Simulation summary

PBE+U predicts that Ba2VFeO5 in Cc has a formation energy per atom of -2.59 eV per atom.